DFT results

RPBE run on CSi3 (11-20) surface in P3m1, 5.1 Å thick finished: work function = 5.06 eV
GGA-PBE run on W3MoSi8 in Immm, (010) surface, 11.8 Å film finished: average distance from each atom to its closest neighbor = 2.567 Å, distance between the top and bottom atomic planes of the slab = 10.32 Å, minimum atomic pair distance r_min = 2.523 Å